cubic Ni in Fm-3m, cubic, type A step (close-packed edge, {100}-type riser) between (111) terraces, obtained from the unreconstructed stepped (335) surface with single-layer steps and 7.8 Å terraces
functional: r²SCAN+rVV10 on rescaled PBEsol geometries
remark: this method missed its lab check
step energy per repeat unit along the edge: 472 meV
step energy per unit length: 192.5 meV/Å